Calculated properties

Compound  Case  Theory  Remark  Built-in potential difference at zero D field (electron SBH, top minus bottom) [V]
short-circuited Pt(111)/wurtzite Al₀.₆₇Sc₀.₃₃N(0001)/Pt(111) capacitor  8 cation planes thick, ordered alloy with zigzag chains of the rarer cation, fcc Pt strained to fit the film, abrupt single-domain model, with Ta in place of the metal of the electrode's first plane at its top interface  r²SCAN+rVV10  not checked against measurements; an electrode reconstructed; such voltages were far off in lab checks, mostly with the wrong sign  -0.72